First-principles data

SnCN2H5I2Br [Pm] | PBEsol+D3 (remark: doubtful: the cell and its end members may not have kept one structure) | mixing energy relative to SnCN2H5I3 and SnCN2H5Br3 in the Amm2 structure: -3.438 meV per atom
SnCN2H5IBr2 [Pm] | PET-MAD-S 1.6 (machine-learned potential) (remark: doubtful: the cell and its end members may not have kept one structure) | mixing energy relative to SnCN2H5I3 and SnCN2H5Br3 in the Amm2 structure: 7.970 meV per atom